Compound & Space group & Functional & Result \\
\hline
W6Co6C & Fd-3m & DFT-r2SCAN & states at the Fermi level 0.73 per eV per atom \\
trigonal Ir2Al2Si (iridium aluminum silicide) & P-3m1, no. 164 & DFT-r2SCAN & unscreened plasma energy of free electrons 5.87 eV; least unscreened plasma energy over polarisations 4.43 eV; lowest plasmon 2.19 eV; width of clear window above plasmon 0.00 eV; plasmonic quality −ε1/ε2 at 633 nm 0.17; sunlight absorbed by an opaque piece 46 % \\